According to r²SCAN+rVV10, trigonal Sc2C(01-11) grown on cubic AlP(110) has a d_min (film–substrate) of 2.01 Å and an interface dipole barrier of -1.33 eV.